DFT results

Q: What does SG4 give for BeZnCd4S6 (beryllium zinc cadmium sulfide) in Cm (remark: doubtful: it includes the strain energy of another functional's geometry)?
A: The ΔE_mix vs. Cmc21 BeCd2S3 and Cmc21 ZnCd2S3 is 3.689 meV per atom.